Calculated properties

| Formula | Symmetry | Method | Remark | Energy relative to the P-6m2 order [meV/atom] |
|---|---|---|---|---|
| Ca₂Cu₂AsSb | Pmma, no. 51 | PBEsol | - | -7.528 |
| YRu₃AlSn | P6/mmm, no. 191 | HSE06 | doubtful: it includes the strain energy of another functional's geometry | -8.938 |
| AgAuIn4 | Pmma | r2SCAN+SOC | doubtful: it includes the strain energy of another functional's geometry | -5.419 |
| Li₂Ba₂AsBi | Ama2, no. 40 | TPSS | doubtful: it includes the strain energy of another functional's geometry | -2.440 |